First-principles data

[r2SCAN] Cs2CuF4 in I4/mmm: effective mass of electrons = 15.00 m_e